A gallium–oxygen defect pair (Ga_As–O_As) in cubic gallium arsenide (charge -1, atom: Ga with 4 Ga at 2.34 to 2.41 Å, part of the defect) was studied in HSE06 ΔSCF on r2SCAN geometries (remark: such values missed their lab check, which had only other elements; one k-point can split like atoms by about 0.3 eV), where its Ga 2p core-level shift relative to the perfect crystal equals -1.89 eV.
Within r2SCAN, potassium diffusion by exchange with a vacancy in cubic cobalt disilicide [Fm-3m] (Si sublattice, paired with V_Si, rich limits at the elemental references or the onset of spontaneous vacancy formation, other compounds not considered) (remark: this method missed its lab check; an upper bound; diffusion in real samples may be far faster) is found to have a Q with thermal equilibrium vacancies (Co-rich limit) of 1.25 eV and a Q with thermal equilibrium vacancies (Si-rich limit) of 1.86 eV.